| formula | space group | case | functional | remark | C<sub>Q</sub>(⁴⁷Ti) [MHz] |
|---|---|---|---|---|---|
| rutile TiO2 | P42/mnm | Ir on Ti's site, charge +3, spin 1, about D2h symmetry, nucleus: Ti with 6 O at 1.84 to 2.10 Å, 3.08 Å from the atom with the most spin, mean of 2 alike | DD-PBE0 on HSE06 geometries | not checked against measurements; the ground state is unsure | 11.8 |